DFT results

Compound, Symmetry, Case, Method, Remark, Result
tetragonal CoCrV2, P4/mmm, "(110)-oriented surface, t_film = 8.1 Å", GGA-PBEsol, -, work function Φ 4.77 eV
monoclinic AlGaN2, Cm, "neutral nitrogen-site vacancy (site 2 of 6), supercell size: 36 atoms", r²SCAN, -, net μ_spin per cell 0.999 Bohr magnetons; maximum local spin moment 0.172 Bohr magnetons
AuTe2Cl, Cm, -, r²SCAN, -, E_form -0.32 eV per atom
NbW2Si6, I4/mmm, -, r²SCAN, -, V/N 13.8 Å³/atom
monoclinic CdO3Zn2, Cc, "(010)-oriented surface, t_film = 5.0 Å", HSE, -, computed energy gap 2.39 eV
Pd4Ge, Cmmm, -, mBEEF, -, N(E) within ~0.2 eV of E_F 0.433 states/eV per atom
tetragonal AgCu3, P4/nmm, "(100)-oriented surface, t_film = 8.2 Å", vdW-DF3-opt2, -, work function Φ 4.70 eV
rhombohedral MgPbS2, R-3m, "(11-20)-oriented surface, t_film = 7.8 Å", r2SCAN+rVV10, -, electron affinity 3.02 eV
tetragonal AgO4Ra2ReS2, I4/mmm, -, OFR2, -, computed energy gap 0.79 eV
trigonal Bi2PY3, P-3m1, -, HSE, doubtful: it includes the strain energy of another functional's geometry, E_form -1.33 eV per atom
Sr2Zn3As2O2, I4/mmm, "(100) surface, 4.1 Å film", GGA-PBEsol, -, ionization potential (IP) 3.27 eV
orthorhombic Ba2SeTe, Pmmn, "(001)-oriented surface, t_film = 9.6 Å", GW (G₀W₀@PBE), -, computed E_g (direct) 3.245 eV
rhombohedral Be17Hf2, R-3m, "tantalum on the hafnium site, on 1 of 4 sublattice sites", HSE, -, N(E) within ~0.4 eV of E_F 0.129 states/eV per atom
tetragonal Al5Ir4Nb, P4/mmm, "(110)-oriented surface, t_film = 4.2 Å", GGA-PBEsol, -, N(E) within ~0.2 eV of E_F 0.636 states/eV per atom
rhombohedral Mo4V3, R-3, "rhenium on the molybdenum site (next to 2 Mo and 6 V), on 1 of 16 sublattice sites", SevenNet-l3i5 (machine-learned potential), -, energy of substitution -0.45 eV
Ba2Sr2Ga12AlIn3, I4mm, -, r²SCAN, -, energy relative to the composition-weighted average of BaSrGa6Al2 and BaSrGa6In2 in their P4mm forms -0.348 meV atom⁻¹